γ-tellurium dioxide, +6.75% [010]/[100] shear strain by optB88-vdW -> hole effective mass (harmonic mean over directions) 3.776 m_e
Mg8TiSi3O16 in Pm by revTPSS -> hole effective mass (harmonic mean over directions) 2.072 m_e, median optical transition energy E<sub>med</sub> 11.11 eV
trigonal Br6 Ce1 Cs2 in P-3m1 by r2SCAN (remark: doubtful) -> hole effective mass (harmonic mean over directions) 1.528 m_e
orthorhombic O5 Ta1 V1 in Pmc2<sub>1</sub>, biaxially strained by +4.5% in the (001) plane, cell otherwise fixed by LDA (remark: doubtful) -> hole effective mass (harmonic mean over directions) 5.622 m_e
monoclinic Cl1 Ga1 N1 in C2/m by r2SCAN+rVV10 (remark: doubtful) -> hole effective mass (harmonic mean over directions) 1.090 m_e
KAg2PCl6 in R3, +2% biaxial strain in the (0001) plane by WC (remark: doubtful) -> hole effective mass (harmonic mean over directions) 2.105 m_e
Ca6STeSe4 in C2/m by optPBE-vdW -> hole effective mass (harmonic mean over directions) 0.447 m_e
orthorhombic thallium lead trichloride (TlPbCl<sub>3</sub>) in Pnma, in the unit cell of TlPbBr<sub>3</sub> by PBEsol (remark: doubtful: a control may not isolate what it is meant to, or may not be quite as described) -> hole effective mass (harmonic mean over directions) 1.009 m_e
In2SeS in P21/m by r2SCAN+D3(BJ) -> hole effective mass (harmonic mean over directions) 0.289 m_e, shear modulus (VRH average) 15.34 GPa, polycrystalline Young's modulus (Hill) 38.93 GPa
monoclinic Br4 Ca1 Sn1 in C2/m by r2SCAN+rVV10 -> hole effective mass (harmonic mean over directions) 0.751 m_e, shear modulus (VRH average) 8.40 GPa, polycrystalline Young's modulus (Hill) 21.53 GPa, isotropic Poisson ratio (VRH) 0.282
rhombohedral Bi1 Ge2 Nb1 O6 in R3 by mBJ -> hole effective mass (harmonic mean over directions) 0.818 m_e
rhombohedral Ba3 O9 Y4 in R3, (10-10) in-plane biaxial strain of +2% by PBEsol (remark: doubtful) -> hole effective mass (harmonic mean over directions) 1.421 m_e
cubic Pb1 Pd1 Ti1 in F-43m by LDA (VWN) -> hole effective mass (harmonic mean over directions) 0.853 m_e
cubic Al1 F6 La1 in Fm-3m, +2% [110] uniaxial strain, lateral dimensions fixed by AM05 (remark: doubtful) -> hole effective mass (harmonic mean over directions) 5.545 m_e
rhombohedral F4 H1 Li5 in R-3m by PBEsol -> hole effective mass (harmonic mean over directions) 1.480 m_e
monoclinic C<sub>3</sub>H<sub>8</sub>ClNO<sub>4</sub> in P2<sub>1</sub>/c, under an applied pressure of 4 GPa by r2SCAN+D3(BJ) (remark: doubtful) -> hole effective mass (harmonic mean over directions) 3.448 m_e
pyrite-type tin dioxide in Pa-3 by PBEsol (remark: doubtful) -> hole effective mass (harmonic mean over directions) 2.273 m_e
hexagonal Se2 Tl1 Yb1 in P6<sub>3</sub>/mmc by PBEsol (remark: 4f levels left out) -> hole effective mass (harmonic mean over directions) 0.235 m_e, shear modulus (VRH average) 25.79 GPa, polycrystalline Young's modulus (Hill) 65.31 GPa, elastic constant C<sub>11</sub> 76.91 GPa, elastic constant C<sub>12</sub> 27.75 GPa
C3H9In in P42/n, at 3 GPa by HSE06+D3(BJ) (remark: doubtful) -> hole effective mass (harmonic mean over directions) 1.333 m_e
triclinic C<sub>12</sub>H<sub>12</sub>N<sub>2</sub>Te<sub>2</sub> in P-1 by r2SCAN+rVV10 (remark: doubtful: the cell may not be fully relaxed) -> hole effective mass (harmonic mean over directions) 1.253 m_e
triclinic C<sub>16</sub>H<sub>12</sub>N<sub>8</sub>Se<sub>2</sub> in P-1, under an applied pressure of 3 GPa by LDA -> hole effective mass (harmonic mean over directions) 2.454 m_e
tetragonal La2 Nb2 O9 Pb1 in I4/mmm by PBEsol -> hole effective mass (harmonic mean over directions) 0.969 m_e
C12H32N2O9 in C2 by LDA (remark: doubtful) -> hole effective mass (harmonic mean over directions) 8.525 m_e
rhombohedral Hg2 Mg2 S1 Se3 in R3m by r2SCAN -> hole effective mass (harmonic mean over directions) 0.174 m_e
orthorhombic Ba1 O3 Zn2 in Immm by PBEsol -> hole effective mass (harmonic mean over directions) 0.902 m_e, shear modulus (VRH average) 54.30 GPa, polycrystalline Young's modulus (Hill) 142.5 GPa, isotropic Poisson ratio (VRH) 0.312, longitudinal wave velocity of the polycrystalline aggregate 5.448 km/s
orthorhombic barium disilicide, (010) in-plane biaxial strain of -0.75% by r2SCAN -> hole effective mass (harmonic mean over directions) 0.519 m_e, strain energy 0.758 meV/atom, mean in-plane normal stress in the tension-positive convention -0.514 GPa
Sr2Mg2SiGe in Pmc21 by AK13 -> hole effective mass (harmonic mean over directions) 0.455 m_e, median optical transition energy E<sub>med</sub> 2.964 eV
tetragonal ordered Hf<sub>0.75</sub>Zr<sub>0.25</sub>O<sub>2</sub> in P-4m2, (001) in-plane biaxial strain of -1% by vdW-DF-C09 (remark: doubtful) -> hole effective mass (harmonic mean over directions) 1.169 m_e
β-cristobalite silica in I-42d, (100) in-plane biaxial strain of -2.4% by HSE06 (remark: doubtful: two programs disagree under PBEsol) -> hole effective mass (harmonic mean over directions) 3.326 m_e
rhombohedral Be3 Mg1 Se1 Te3 in R3m by PBEsol -> hole effective mass (harmonic mean over directions) 0.362 m_e, shear modulus (VRH average) 28.86 GPa, polycrystalline Young's modulus (Hill) 73.92 GPa, elastic constant C<sub>11</sub> 102.3 GPa, elastic constant C<sub>12</sub> 33.98 GPa
Pb2MgZn3S6 in Pm by PBEsol -> hole effective mass (harmonic mean over directions) 0.675 m_e
InPF6 in R-3 by PBEsol -> hole effective mass (harmonic mean over directions) 2.881 m_e